Calculated properties

r²SCAN gives ordered Sc$_{3}$In$_{0.5}$Al$_{1.5}$ (P2$_{1}$/m, No. 11) an average atomic basin volume of scandium from Bader analysis of 13.9 Å^3, an average atomic basin volume of indium from Bader analysis of 35.2 Å^3 and an average atomic basin volume of aluminum from Bader analysis of 30.6 Å^3. r2SCAN+U predicts that Mo$_{2}$PaZnO$_{8}$ (I-4, No. 82) has an occupation n_3d per Zn atom of 10, a DOS-weighted average of E − E$_{VBM}$ over occupied Zn 3d states of -5.81 eV, an occupation n_6d per Pa atom of 1.5, a DOS-weighted average of E − E$_{VBM}$ over occupied Pa 6d states of -5.41 eV, an occupation n_5f per Pa atom of 1.5 and a DOS-weighted average of E − E$_{VBM}$ over occupied Pa 5f states of -3.63 eV.